Calculated properties

A Ga atom (bonded to 4 O; 3.60 Å from the defect) at interstitial H (charge +1; as a hydroxyl; nearest metals Zn at 2.4 Å, Ga at 2.5 Å, In at 2.8 Å, In at 2.9 Å and Zn at 2.9 Å) in amorphous InGaZnO4 (a-InGaZnO4) was studied in HSE06 on r²SCAN geometries (remark: such values missed their lab check; a learned potential made the glass; includes a lasting rearrangement of the glass), where its quadrupole coupling C_Q of ⁷¹Ga equals 27.9 MHz.
Within DFT (r2SCAN), a Ga atom (bonded to 4 O; 3.00 Å from the defect) at an O vacancy (charge +2; the missing O was bonded to 3 Ga; nearest metals Ga at 1.9 Å, Ga at 2.1 Å, Ga at 2.3 Å, Ga at 3.0 Å and Ga at 3.1 Å) in amorphous Ga2O3 (remark: such values missed their lab check; a learned potential made the glass; includes a lasting rearrangement of the glass) is found to have a quadrupole coupling C_Q of ⁷¹Ga of -20.1 MHz and a field-gradient asymmetry η of 0.55.
A Ga atom (with a share of the trapped electrons; neighbours O at 1.84, 1.96 and 2.08 Å; nearest metal Zn at 2.41 Å; 2.56 Å from the defect) at interstitial H (charge -1; as a hydroxyl; nearest metals Zn at 2.2 Å, Zn at 2.4 Å, Zn at 2.4 Å, Ga at 2.6 Å and In at 2.9 Å) in amorphous mixed oxide of indium, gallium and zinc in the atomic proportions 1:1:4 was studied in LAK on r²SCAN geometries (remark: such values missed their lab check; a learned potential made the glass; it may ionize in a larger cell; metals trap two of the electrons, and in HSE06 such forms are almost never as stable as charge +1), where its quadrupole coupling C_Q of ⁷¹Ga equals -37.0 MHz and its field-gradient asymmetry η equals 0.53.
Within HSE06 on r²SCAN geometries, a Ga atom (bonded to 4 O; 3.19 Å from the defect) at an O vacancy (charge +2; the missing O was bonded to 2 In and 1 Zn; nearest metals Zn at 2.0 Å, In at 2.3 Å, In at 2.6 Å, Ga at 3.2 Å and Zn at 3.3 Å) in amorphous mixed oxide of indium, gallium and zinc in the atomic proportions 3:1:2 (remark: such values missed their lab check; a learned potential made the glass) is found to have a quadrupole coupling C_Q of ⁷¹Ga of 9.2 MHz.